DFT results

formula	symmetry	functional	low-frequency dielectric constant
ZnHfO3	No. 161	r2SCAN+D3(BJ)-ATM	27
LiZrNO	P-6m2	PBEsol	22